Calculated properties

Formula  Space group  Functional  Remark  Result  lab value
Sr3HfGe2O9(10-10)  #164  r2SCAN  -  ionization potential (IP) 6.69 eV  -
Ca2Ti5O9  #2  r2SCAN+U  -  E_f -3.18 eV/atom  -
Mg7SnTe8  #216  r2SCAN  -  magnetic moment per atom 0.00 μ_B/atom  -
BaLa2Pt2Ga3  #166  r2SCAN+rVV10  -  ρ 7.98 g/cm3; E_coh 4.93 eV/atom; D(E_F) 0.768 per eV per atom  -
Mg8Zn8Sn8Ge8AsN31(201)  #1  r2SCAN  may be polar  E_surf 1.61 J m⁻²  -
CaY2Rh2GeSi2  #63  r2SCAN  -  E_f -1.01 eV/atom  -
AlSbTeO6(0001)  #149  r2SCAN+D4  -  ionization potential (IP) 6.52 eV  -
Mg12Zn3ReTe16  #217  r2SCAN+rVV10  -  ρ 4.37 g/cm3; energy relative to competing phases 132 meV/atom; E_coh 3.09 eV/atom  -
Ni11AuSn4Te8(0001)  #194  the study of adsorption in HSE06+D4 (starting from r2SCAN's structures)  -  COOH adsorption energy (HSE06+D4) -0.39 eV; HCOO adsorption energy (HSE06+D4) -0.63 eV; E_ads(COOH) − E_ads(HCOO) (HSE06+D4) 0.24 eV  -
CdSO4  Cmcm  HSE06  -  E_f -1.45 eV/atom  CdSO4 (Pmn21): formation enthalpy -933.4 kJ/mol (single crystal, 298 K)
RhIrP(110)  #131  r2SCAN  -  E_surf 1.96 J m⁻²  -
CuBe3  #194  r2SCAN  -  magnetic moment per atom 0.00 μ_B/atom  -